Calculated properties

- Sn2MgY3 (Cmcm): r2SCAN magnetic moment per atom 0.1 μB/atom
- Nb2Fe3Ge (P63/mmc): r²SCAN+rVV10 magnetic moment per atom 0.0 μB/atom
- IrBaTe3 (P6_3/mmc): r2SCAN magnetic moment per atom 0.0 μB/atom
- RuNpMgO6 (P4_2nm): r2SCAN magnetic moment per atom 0.0 μB/atom
- AgSbTe3 (P-1): r²SCAN+rVV10 magnetic moment per atom 0.0 μB/atom
- YCF7 (P2_1): r²SCAN+rVV10 magnetic moment per atom 0.0 μB/atom
- Al2O3 (Cmc2_1): r2SCAN magnetic moment per atom 0.0 μB/atom
- Pd9Te (P4/nmm): r2SCAN (remark: the magnetic order is undecided) magnetic moment per atom 0.0 μB/atom
- LaRhB (Pnma): r2SCAN magnetic moment per atom 0.0 μB/atom
- AlAgCrWVTa (P4mm): r2SCAN magnetic moment per atom 0.0 μB/atom
- CaFeO(AsO4) (P212121): r²SCAN+U magnetic moment per atom 0.0 μB/atom
- AgTlS2 (P2/c): r2SCAN magnetic moment per atom 0.0 μB/atom